First-principles data

1. Ti₂Ir₂AlB₂ in Cmmm, No. 65: GGA-PBE net spin moment 0.00 Bohr magnetons per atom
2. NaSbTe₂ in R3̄m, No. 166: r²SCAN+rVV10 ΔH_f -0.54 eV atom⁻¹
3. Na₅H(OH)₄ in C2, No. 5: GW (G₀W₀@r²SCAN) calculated E_gap 7.17 eV
4. hollandite titania, temperature: 300: r²SCAN lattice contribution to the thermal conductivity at 300 K, maximized over direction (Boltzmann equation, r2SCAN functional) 8.80 W/mK, isotropic average of the lattice thermal conductivity tensor at 300 K without isotopic disorder (phonon Boltzmann equation, r2SCAN meta-GGA) 5.62 W/mK, 4-phonon to total scattering rate ratio for heat-carrying modes (phonon BTE, r2SCAN, 300 K) 12 %, phonon MFP at 50% of cumulative κ_L at 300 K from the Boltzmann transport equation with r2SCAN 33.7 nm
5. CsB3O5 in P212121: r²SCAN mass per unit volume 3.31 g/cm^3, energy relative to competing phases -22 meV per atom, cohesive energy per atom 6.31 eV atom⁻¹; vs expt.: density = 3.357 g/cm³ (single crystal, calculated from X-ray cell)
6. CsH₂F₃ in Imm2, No. 44: r²SCAN mean atomic volume 19.9 A^3/atom
7. MgCdSn₂P₄ in P222₁, No. 17: r²SCAN calculated Kane energy at the minimum direct band gap 3.68 eV, calculated optical absorption edge minus bandgap 0.13 eV
8. ThOs₃Al₂ in P6/mmm, No. 191: r²SCAN ΔH_f -0.34 eV atom⁻¹
9. ScP₃O₈F₂ in P1, No. 1: r²SCAN mass per unit volume 2.63 g/cm^3, energy relative to competing phases -10 meV per atom, cohesive energy per atom 5.53 eV atom⁻¹
10. Zr2ReIn in P4/mmm: phonons alone in PBEsol, at 300 K electron mean free path λ (300 K) 11.9 nm
11. MoO₂(SeO₃) in P2₁/m, No. 11: r²SCAN+rVV10 mean atomic volume 14.1 A^3/atom
12. LaAcPt₂Si₂ in P6̄m2, No. 187: isotropic Eliashberg theory in PBEsol superconducting transition temperature from isotropic Eliashberg theory 7.2 K